NaMgBO3 (C2/c, No. 15), uniaxial strain ε = +1% along [100] by DFT (PBE) → lowest zone-center optical phonon frequency (negative if imaginary) 45.02 1/cm, orientationally averaged electronic relative permittivity ε_r,∞ 2.703, n_avg (long-wavelength limit, mean over directions) 1.644
SnSi9 (tin silicide) (I-4m2, No. 119) by GFN1-xTB (tight binding) → lowest zone-center optical phonon frequency (negative if imaginary) 54.59 1/cm